First-principles data

rhombohedral MgIn2 intermetallic (R32, no. 155); PBEsol; phonon-limited basal-plane resistivity at 300 K: 10.83 μΩ cm; phonon resistivity ρ_ph parallel to c at T = 300 K: 10.49 μΩ cm; EPC constant λ: 0.784; 300 K electron mean free path: 8.212 nm
cubic LiCdBi intermetallic (F-43m, no. 216); PET-OMAD-S (machine-learned potential); longitudinal acoustic velocity (polycrystalline average): 2.964 km/s; transverse sound velocity v_t of the polycrystalline aggregate: 1.594 km/s; elastic Debye temperature θ_D: 178.6 K
tetragonal Zr2Pd3Ag intermetallic (P4mm, no. 99); PBEsol; formation energy per atom: -0.65 eV/atom
BaLaHf2O6 (P4/mmm); HSE06; volume: 14.2 Å^3/atom
cubic HfFe5 intermetallic (F-43m, no. 216), at 5 GPa; PET-OMat-S (machine-learned potential); volume: 12.5 Å^3/atom
MgZn2Sb2 (P-3m1); r2SCAN; N(E) within ~0.2 eV of E_F: 0.114 states/eV per atom
orthorhombic Pb2HgZnTe4 (lead mercury zinc telluride) (Pmm2, no. 25); PET-OMAD-S (machine-learned potential) (remark: doubtful: it relaxed to a cell whose proportions differ from the given one's by over 8%); volume: 36.5 Å^3/atom
rhombohedral KTbS2 (potassium terbium sulfide) (R-3m, no. 166); HSE06; computed E_gap: 3.06 eV
cubic Sc3InS (scandium indium sulfide) (Pm-3m, no. 221); PBEsol; formation energy per atom: -0.99 eV/atom
cubic TiAg3S4 (titanium silver sulfide) (P-43m, no. 215); mBEEF; N(E) within ~0.2 eV of E_F: 0.594 states/eV per atom
Zr2TiPt3GeSi2 (Imm2), +0.75% shear strain between [010] and [001]; r2SCAN; elastic strain energy: 0.269 meV per atom; τ: 0.623 GPa
Hf2CS MAX phase; SOGGA; formation energy per atom: -1.47 eV/atom
orthorhombic AgAuSn8 intermetallic (C222, no. 21), -1% biaxial strain in the (100) plane; r2SCAN (remark: without LO-TO splitting); highest Γ-point phonon frequency: 139 1/cm
RbKSe (P42/mmc); r2SCAN; volume: 40.8 Å^3/atom
Hf2TiRh3Ni2B (Amm2); MACE-MPA-0 (machine-learned potential); arithmetic mean of the Voigt and Reuss shear moduli: 67.66 GPa; E_Hill: 180.7 GPa; highest Γ-point phonon frequency of the simulation cell: 447.9 1/cm; enthalpy of mixing ΔH_mix from the P-62m end members Hf3Rh3Ni2B and Ti3Rh3Ni2B: 10.67 meV per atom; ν_H: 0.335; longitudinal acoustic velocity (polycrystalline average): 4.962 km/s
tetragonal Li2NaAuO (lithium sodium gold oxide) (P4/mmm, no. 123); SCAN0; computed E_g (direct): 2.936 eV
rhombohedral In4AlN5 (indium aluminum nitride) (R3m, no. 160); GFN1-xTB (tight binding); volume: 16.4 Å^3/atom
cubic Na3PTe4 (I-43m, no. 217); HSE06 (remark: doubtful: it includes the strain energy of another functional's geometry); formation energy per atom: -0.59 eV/atom
L12 CrPd3, -1.5% uniaxial strain along [001]; PET-OMat-S (machine-learned potential); volume: 14.7 Å^3/atom
Cs2SrCdCl6 (Fm-3m), -1.6% biaxial strain in the (110) plane; PBEsol+D3; volume: 30.4 Å^3/atom
monoclinic CaN2Cl2 (C2/m, no. 12), +2.4% biaxial strain in the (001) plane; DD-r2SCANH; computed E_g (direct): 10.04 eV
tetragonal YRuGa5 intermetallic (P4/mmm, no. 123); HSE06; c33: 169.4 GPa; c44: 63.67 GPa; ν_H: 0.255; longitudinal acoustic velocity (polycrystalline average): 4.911 km/s; transverse sound velocity v_t of the polycrystalline aggregate: 2.818 km/s; elastic Debye temperature θ_D: 355.1 K
monoclinic CuPb2As3 (copper lead arsenide) (Cc, no. 9), +1.5% biaxial strain in the (010) plane; PBEsol; computed E_gap: 0.00 eV
hexagonal CoCrN2 (cobalt chromium nitride) (P63mc, no. 186); PET-OMat-S (machine-learned potential) (remark: without LO-TO splitting); highest Γ-point phonon frequency: 819 1/cm
tetragonal CuAu2Zn intermetallic (P4/mmm, no. 123); r2SCAN; volume: 15.1 Å^3/atom
monoclinic In2CuGa3O6 (indium copper gallium oxide) (C2/m, no. 12), +1.5% biaxial strain in the (001) plane; HSE06; N(E) within ~0.4 eV of E_F: 0.156 states/eV per atom; elastic strain energy: 4.980 meV per atom; ⟨σ_∥⟩ (tension positive): 4.259 GPa
tetragonal MgMnPt4Au2N2 (I4/mmm, no. 139); AM05 (remark: not the ground state); N(E) within ~0.2 eV of E_F: 0.398 states/eV per atom; degree of spin polarisation around E_F: -2.69 %; maximum local spin moment: 3.345 μB
orthorhombic BaZn2O3 (barium zinc oxide) (Immm, no. 71); r2SCAN; electron effective mass m*: 0.32 m_e
triclinic IBr3 (P-1, no. 2), at 2 GPa; SCAN+rVV10; volume: 30.7 Å^3/atom
Al4GaP4As (Imm2); PET-OMat-S (machine-learned potential); wavenumber of the lowest-lying optical phonon at the Brillouin zone centre (negative if imaginary): 77.40 1/cm
tetragonal PdRh2 intermetallic (I4/mmm, no. 139); LDA (remark: without LO-TO splitting); highest Γ-point phonon frequency: 233 1/cm
Li3AlGa2O6 (P-31m); MACE-MPA-0 (machine-learned potential); volume: 9.1 Å^3/atom